Simulation summary

formula  system  method  remark  result
the gas-phase protolysis Si(OCH3)4 + HCOOH → Si(OCH3)3(OCHO) + CH3OH  -  ωB97X-D3(BJ)  -  d(Si–O) of the new bond in the first product 1.68 Å; Mayer bond index for the Si-O bond formed in the first product 1.07; net atomic charge of Si in the first product by Hirshfeld partitioning 0.57 e; H–O internuclear separation for the new bond in the second-listed product 0.96 Å; Mayer bond order of the new H-O bond in the second product 0.98
amorphous Al2O3 on amorphous In3GaZn2O8  Zn atom (bonded to 4 O at 1.95 to 2.07 Å; 1.3 Å from the defect's centre; 0.7 Å into the amorphous In3GaZn2O8 from the interface) at an In vacancy with added 2 H (charge +1; 1.5 Å into the amorphous In3GaZn2O8 from the interface) in a stack  r2SCAN ΔSCF on HSE06 geometries  atoms' shifts narrowly missed their lab check; one small model of the interface; includes a wider rearrangement of the stack  Zn 2p binding energy shift relative to the average inside the defect-free amorphous In3GaZn2O8 0.99 eV
non-crystalline Ga-Zn oxide of metal composition Ga:Zn = 5:1  O atom (bonded to 2 Ga and 1 Zn; 3.81 Å from the defect) at two interstitial H from a split H2 (charge 0; as one H on metal and a hydroxyl; the metals nearest to either H are Ga at 1.6 Å, Ga at 2.4 Å, Ga at 2.5 Å, Zn at 2.8 Å and Ga at 3.0 Å)  LAK on r2SCAN geometries  such values missed their lab check; a learned potential made the glass  nuclear quadrupole coupling constant C_Q of ¹⁷O 4.76 MHz
amorphous In-Ga-Zn oxide (In:Ga:Zn = 4:1:1)  O atom (bonded to 4 In; 2.65 Å from the defect) at an O vacancy with one H 3.7 Å away (charge -1; as H on metal; the missing O was bonded to 4 In; the metals nearest to the vacant site are Ga at 1.7 Å, In at 1.7 Å, In at 1.8 Å, In at 3.2 Å and Zn at 3.6 Å)  r2SCAN meta-GGA  not checked against measurements; a learned potential made the glass; it may ionize in a larger cell; metals trap two of the electrons, and in HSE06 such forms are almost never as stable as charge +1; without the cell's charged background, about 0.2 eV higher per unit of positive charge; with the core hole its sign may differ  O 1s binding energy shift in the initial-state approximation, relative to the O mean in the pristine film -0.05 eV; defect-induced initial-state shift in the O 1s binding energy of the same atom 0.12 eV